DFT results

[HSE] α-Al₂O₃, substitutional P impurity at the Al site, overall spin moment 0 μB when the defect charge is +2, 1 μB when it is +1 (remark: one charge is never the lowest (negative U); from an extrapolated curve; such barriers missed their lab check, and real ones can be far lower): classical barrier for electron capture at charge state +2 (configuration-coordinate diagram) = 0.00 eV, Marcus barrier for electron capture in charge state +2 = 0.00 eV, Marcus barrier for hole capture in charge state +1 = 0.47 eV